DFT results

At the r2SCAN with spin–orbit coupling level, conduction electrons in SrBiVO5 (P-1, #2) shows a Seebeck coefficient S at T = 300 K and doping concentration 1e+18 cm⁻³ of -687 μV K⁻¹, a Seebeck coefficient S at T = 300 K and doping concentration 1e+19 cm⁻³ of -489 μV K⁻¹, a Seebeck coefficient S at T = 300 K and doping concentration 1e+20 cm⁻³ of -293 μV K⁻¹ and a Seebeck coefficient S at T = 300 K and doping concentration 1e+21 cm⁻³ of -115 μV K⁻¹.
According to r2SCAN with spin–orbit coupling, conduction electrons in LiSr3SbO6 (R-3c, #167) has a Seebeck coefficient S at T = 300 K and doping concentration 1e+18 cm⁻³ of -384 μV K⁻¹, a Seebeck coefficient S at T = 300 K and doping concentration 1e+19 cm⁻³ of -195 μV K⁻¹ and a Seebeck coefficient S at T = 300 K and doping concentration 1e+20 cm⁻³ of -60 μV K⁻¹.
According to r2SCAN with spin–orbit coupling, conduction electrons in Sc2In4O9 (P-3c1, #165) has a Seebeck coefficient S at T = 300 K and doping concentration 1e+18 cm⁻³ of -349 μV K⁻¹, a Seebeck coefficient S at T = 300 K and doping concentration 1e+19 cm⁻³ of -164 μV K⁻¹ and a Seebeck coefficient S at T = 300 K and doping concentration 1e+20 cm⁻³ of -50 μV K⁻¹.
At the HSE06 with spin–orbit coupling level, holes in the valence band of C14H6AgN7O3 (Cm, #8) shows a Seebeck coefficient S at T = 300 K and doping concentration 1e+18 cm⁻³ of 687 μV K⁻¹, a Seebeck coefficient S at T = 300 K and doping concentration 1e+19 cm⁻³ of 489 μV K⁻¹, a Seebeck coefficient S at T = 300 K and doping concentration 1e+20 cm⁻³ of 288 μV K⁻¹ and a Seebeck coefficient S at T = 300 K and doping concentration 1e+21 cm⁻³ of 71 μV K⁻¹.
At the r2SCAN with spin–orbit coupling level, electrons in LaOBr (P4/nmm) shows a Seebeck coefficient S at T = 300 K and doping concentration 1e+18 cm⁻³ of -480 μV K⁻¹, a Seebeck coefficient S at T = 300 K and doping concentration 1e+19 cm⁻³ of -285 μV K⁻¹, a Seebeck coefficient S at T = 300 K and doping concentration 1e+20 cm⁻³ of -115 μV K⁻¹ and a Seebeck coefficient S at T = 300 K and doping concentration 1e+21 cm⁻³ of -24 μV K⁻¹.
At the r2SCAN with spin–orbit coupling level, conduction electrons in CaTe2F10 (C2/c, #15) shows a Seebeck coefficient S at T = 300 K and doping concentration 1e+18 cm⁻³ of -636 μV K⁻¹, a Seebeck coefficient S at T = 300 K and doping concentration 1e+19 cm⁻³ of -438 μV K⁻¹, a Seebeck coefficient S at T = 300 K and doping concentration 1e+20 cm⁻³ of -246 μV K⁻¹ and a Seebeck coefficient S at T = 300 K and doping concentration 1e+21 cm⁻³ of -81 μV K⁻¹.
According to r2SCAN with spin–orbit coupling, conduction electrons in SrAg2S2 (P-3m1, #164) has a Seebeck coefficient S at T = 300 K and doping concentration 1e+18 cm⁻³ of -290 μV K⁻¹, a Seebeck coefficient S at T = 300 K and doping concentration 1e+19 cm⁻³ of -119 μV K⁻¹ and a Seebeck coefficient S at T = 300 K and doping concentration 1e+20 cm⁻³ of -33 μV K⁻¹.
At the r2SCAN with spin–orbit coupling level, holes in the valence band of Cu2HgGeTe2Se2 (C2, #5) (remark: The undoped crystal's own electrons and holes change the coefficient by 10 μV/K or more up to 10¹⁹ per cm³ at 300 K, up to 10²⁰ at 600 K and up to 10²⁰ at 900 K, and the second set's often at heavier doping and lower temperature too. Those values, of which some even have their sign reversed, hang on the overlap, and on giving electrons and holes the same relaxation time. r2SCAN can close a real gap. HSE06 gives these bands a gap of 0.34 eV) shows a Seebeck coefficient S at T = 300 K and doping concentration 1e+18 cm⁻³ of -51 μV K⁻¹, a Seebeck coefficient S at T = 300 K and doping concentration 1e+19 cm⁻³ of 18 μV K⁻¹, a Seebeck coefficient S at T = 300 K and doping concentration 1e+20 cm⁻³ of 96 μV K⁻¹ and a Seebeck coefficient S at T = 300 K and doping concentration 1e+21 cm⁻³ of 47 μV K⁻¹.
According to HSE06 with spin–orbit coupling, conduction electrons in MgSc2HfN4 (P2/m, #10) has a Seebeck coefficient S at T = 300 K and doping concentration 1e+18 cm⁻³ of -384 μV K⁻¹, a Seebeck coefficient S at T = 300 K and doping concentration 1e+19 cm⁻³ of -196 μV K⁻¹ and a Seebeck coefficient S at T = 300 K and doping concentration 1e+20 cm⁻³ of -62 μV K⁻¹.
According to HSE06 with spin–orbit coupling, holes in NiAs-type BaO (P63/mmc) has a Seebeck coefficient S at T = 300 K and doping concentration 1e+18 cm⁻³ of 678 μV K⁻¹, a Seebeck coefficient S at T = 300 K and doping concentration 1e+19 cm⁻³ of 480 μV K⁻¹, a Seebeck coefficient S at T = 300 K and doping concentration 1e+20 cm⁻³ of 289 μV K⁻¹ and a Seebeck coefficient S at T = 300 K and doping concentration 1e+21 cm⁻³ of 137 μV K⁻¹.
At the r2SCAN with spin–orbit coupling level, holes in YPtSb (F-43m) (remark: The undoped crystal's own electrons and holes change the coefficient by 10 μV/K or more up to 10¹⁸ per cm³ at 600 K and up to 10¹⁹ at 900 K, and the second set's often at heavier doping and lower temperature too. Those values hang on the gap, and on giving electrons and holes the same relaxation time. HSE06 gives these bands a gap of 0.58 eV) shows a Seebeck coefficient S at T = 300 K and doping concentration 1e+18 cm⁻³ of 354 μV K⁻¹, a Seebeck coefficient S at T = 300 K and doping concentration 1e+19 cm⁻³ of 171 μV K⁻¹ and a Seebeck coefficient S at T = 300 K and doping concentration 1e+20 cm⁻³ of 56 μV K⁻¹.
At the HSE06 with spin–orbit coupling level, conduction electrons in AgHg2AlS4 (I-42m, #121) shows a Seebeck coefficient S at T = 300 K and doping concentration 1e+18 cm⁻³ of -266 μV K⁻¹, a Seebeck coefficient S at T = 300 K and doping concentration 1e+19 cm⁻³ of -102 μV K⁻¹ and a Seebeck coefficient S at T = 300 K and doping concentration 1e+20 cm⁻³ of -28 μV K⁻¹.
At the HSE06 with spin–orbit coupling level, conduction electrons in BaSi2 (P4_332, #212) shows a Seebeck coefficient S at T = 300 K and doping concentration 1e+18 cm⁻³ of -590 μV K⁻¹, a Seebeck coefficient S at T = 300 K and doping concentration 1e+19 cm⁻³ of -398 μV K⁻¹, a Seebeck coefficient S at T = 300 K and doping concentration 1e+20 cm⁻³ of -208 μV K⁻¹ and a Seebeck coefficient S at T = 300 K and doping concentration 1e+21 cm⁻³ of -63 μV K⁻¹.
At the HSE06 with spin–orbit coupling level, conduction electrons in Li2PdO2 (Immm, #71) shows a Seebeck coefficient S at T = 300 K and doping concentration 1e+18 cm⁻³ of -582 μV K⁻¹, a Seebeck coefficient S at T = 300 K and doping concentration 1e+19 cm⁻³ of -385 μV K⁻¹, a Seebeck coefficient S at T = 300 K and doping concentration 1e+20 cm⁻³ of -197 μV K⁻¹ and a Seebeck coefficient S at T = 300 K and doping concentration 1e+21 cm⁻³ of -64 μV K⁻¹.
According to HSE06 with spin–orbit coupling, conduction electrons in AuTeI (P2_1/c, #14) has a Seebeck coefficient S at T = 300 K and doping concentration 1e+18 cm⁻³ of -614 μV K⁻¹, a Seebeck coefficient S at T = 300 K and doping concentration 1e+19 cm⁻³ of -417 μV K⁻¹, a Seebeck coefficient S at T = 300 K and doping concentration 1e+20 cm⁻³ of -231 μV K⁻¹ and a Seebeck coefficient S at T = 300 K and doping concentration 1e+21 cm⁻³ of -72 μV K⁻¹.
At the HSE06 with spin–orbit coupling level, conduction electrons in KSe3 (C2, #5) shows a Seebeck coefficient S at T = 300 K and doping concentration 1e+18 cm⁻³ of -468 μV K⁻¹, a Seebeck coefficient S at T = 300 K and doping concentration 1e+19 cm⁻³ of -279 μV K⁻¹, a Seebeck coefficient S at T = 300 K and doping concentration 1e+20 cm⁻³ of -141 μV K⁻¹ and a Seebeck coefficient S at T = 300 K and doping concentration 1e+21 cm⁻³ of -49 μV K⁻¹.